First-principles data

With r²SCAN, we obtain for CrMoTi₂ in #12 an energy of formation of -0.01 eV/atom.

With r²SCAN, we obtain for the (10-10) surface of Ni2Pd2Au in P-3m1 a work function of 4.92 eV.

Calculations on ZrScCoO₅ in #2 with r2SCAN+U yield a density of 5.29 g/cm³ and an energy above competing phases of 67 meV/atom.

With r²SCAN, we obtain for Sn₃Cd₄Co₃ in #229 a largest atomic moment of 1.45 μB, a magnetisation of 0.04 T, a size of the spin polarisation at Fermi level of 2 % and a lead of parallel spins over the best other order of -23.7 meV per magnetic atom.

Calculations on GeW₂O₆ in #6 with r²SCAN yield a volume of 15.0 Å³/atom.

Calculations on LaBaSbO₅ in #2 with r²SCAN yield an energy of formation of -2.71 eV/atom.

Calculations on the MoMg₃O₆(101̄7) surface in #146 with r²SCAN yield a surface energy of 1.12 J/m2.

With r2SCAN+rVV10, we obtain for GeV₂S₄ in #6 an energy of formation of -0.89 eV/atom.

With r2SCAN+rVV10, we obtain for IrO3F in P-1 a density of 6.87 g/cm³, an energy above competing phases of 15 meV/atom, a cohesive energy of 4.29 eV/atom and a states at Fermi level of 0.46 per eV per atom.

With HSE, we obtain for MgTe in #109 a calculated band gap of 1.93 eV. Measurements on MgTe (phase not stated) find a band gap of 3.49 eV.

Calculations on NbCoPd7 in Imm2 with r²SCAN yield a calculated band gap of 0.00 eV.

Calculations on Na2HfSiO5 in Pna21 (no spin) with r²SCAN yield a density of 4.49 g/cm³ and a cohesive energy of 5.98 eV/atom.